DFT results

HSE06 predicts that the (100) surface plane of paratellurite (TeO2) (9.6 Å slab) has an electron affinity of 2.62 eV.

r²SCAN gives the (11-20) surface of Ga2SbBi [R3m] (9.0 Å film) an electron affinity of 3.94 eV.

optB86b-vdW gives the (100) surface of Nb2S5 [C2] (19.5 Å film) an electron affinity of 5.76 eV.

HSEsol predicts that the (010) surface of SnGeSi [Cm] (4.2 Å film, hydrogen-capped) has an electron affinity of 2.90 eV.

r²SCAN+rVV10 predicts that the (001) surface plane of clausthalite (PbSe) (9.2 Å slab) has an electron affinity of 3.58 eV. Experiment gives PbSe (Fm-3m) an electron affinity of 4.2 eV.

HSE06@PBE predicts that the (11-20) surface of B2NP [P3m1] (4.3 Å film) has an electron affinity of 4.84 eV.

PBE predicts that the (11-20) surface plane of ordered Ga0.25Al0.75Sb [R3m] (11.0 Å slab) has an electron affinity of 4.17 eV.

PBE0@PBE gives a 2D form of ordered GaTe0.25Se0.75 [Cm] (1 ML) (remark: doubtful) an electron affinity of 3.30 eV.

PBEsol gives a neutral selenium-on-tellurium antisite defect (next to 2 Bi and 1 Sc) in a sheet of BiScSeTe2 (calculated in a cell of 20 atoms) (remark: doubtful) an electron affinity of 4.73 eV.

PBE predicts that the (100) surface plane of ordered Zr0.5Ti0.5O2 [Pmn2_1] (3.9 Å slab) has an electron affinity of 3.45 eV.

rVV10 gives a 2D form of α-SnS [Pnma] (3-layer slab) an electron affinity of 3.59 eV. Experimentally, SnS (Pnma) has an electron affinity of 3.65 eV (single crystal, 300 K, XPS and IPES).

PBE+D3 predicts that a (100) thin film of BaHCl (ca. 9 Å thick, outermost barium exchanged for lead) has an electron affinity of 2.77 eV.